First-principles data

formula & space group & theory & remark & result \\
\hline
AlBaHSi & #156 & HSE & - & calculated minimum direct band gap 1.64 eV; calculated band-gap energy (incl. SOC) 1.18 eV \\
CaCd3F8 & Pm-3m & HSE & - & calculated minimum direct band gap 5.86 eV; calculated band-gap energy (incl. SOC) 5.77 eV \\
As2F8Pd & #12 & HSE & - & calculated minimum direct band gap 2.77 eV; calculated band-gap energy (incl. SOC) 2.74 eV \\
Bi3K5Sn & #14 & HSE & - & calculated minimum direct band gap 0.46 eV; calculated band-gap energy (incl. SOC) 0.00 eV \\
CaCu2O4 & I41/a & HSE & - & calculated minimum direct band gap 2.31 eV; calculated band-gap energy (incl. SOC) 2.27 eV \\
O4SZn & #31 & r²SCAN & - & calculated minimum direct band gap 5.00 eV \\
MgPuS5Sr2 & #36 & r²SCAN & - & calculated minimum direct band gap 0.81 eV; calculated band-gap energy (incl. SOC) 0.39 eV \\
Br2ILiSr & #11 & HSE & - & calculated minimum direct band gap 5.27 eV; calculated band-gap energy (incl. SOC) 5.01 eV; calculated lowest direct energy gap with spin–orbit effects 5.01 eV \\
CaAgSb & Pnma & HSE & - & calculated minimum direct band gap 0.81 eV; calculated band-gap energy (incl. SOC) 0.32 eV; calculated lowest direct energy gap with spin–orbit effects 0.72 eV \\
C7H15ClN2O & #4 & HSE & - & calculated minimum direct band gap 6.75 eV; calculated band-gap energy (incl. SOC) 6.68 eV \\
Eu2Na3Sb3Sr & #38 & HSE & - & calculated minimum direct band gap 1.08 eV \\
Cl6HOsTl & #8 & HSE & - & calculated minimum direct band gap 1.64 eV \\
AsLi3 & #194 & HSE & - & calculated minimum direct band gap 2.50 eV; calculated band-gap energy (incl. SOC) 1.09 eV \\
La2Zr2O7 & Fd-3m & GW (G0W0 from r²SCAN) & - & calculated minimum direct band gap 6.05 eV; QP renormalization factor Z_VBM 0.77; quasiparticle weight at the conduction band minimum 0.81; calculated band-gap energy (incl. SOC) 6.02 eV; calculated lowest direct energy gap with spin–orbit effects 6.02 eV \\
C6H20FeN14O8 & #2 & HSE & - & calculated minimum direct band gap 3.08 eV \\
Er3PuRb3S8 & #166 & HSE & 4f levels left out & calculated minimum direct band gap 2.12 eV \\
Al2B12H12 & Fm-3 & HSE & - & calculated minimum direct band gap 4.35 eV; calculated band-gap energy (incl. SOC) 4.12 eV \\
K2NiF4-type NiO4Pr2 & - & HSE & 4f levels left out & calculated minimum direct band gap 3.05 eV \\
LaMgB5O10 & P21/c & HSE & - & calculated minimum direct band gap 7.81 eV; calculated band-gap energy (incl. SOC) 7.75 eV \\
Np3O12RhTl2 & #1 & HSE & - & calculated minimum direct band gap 1.41 eV \\
CaO6PtTe & #149 & HSE & - & calculated minimum direct band gap 4.27 eV; calculated band-gap energy (incl. SOC) 4.03 eV; calculated lowest direct energy gap with spin–orbit effects 4.12 eV \\
Mg5Al(OH)13·4H2O & #1 & HSE & - & calculated minimum direct band gap 4.96 eV; calculated band-gap energy (incl. SOC) 4.96 eV \\
TlGaUCl6 & P-31c & HSE & - & calculated minimum direct band gap 2.76 eV \\
Fr3H5Pt & #127 & HSE & - & calculated minimum direct band gap 3.23 eV; calculated band-gap energy (incl. SOC) 2.56 eV; calculated lowest direct energy gap with spin–orbit effects 3.12 eV \\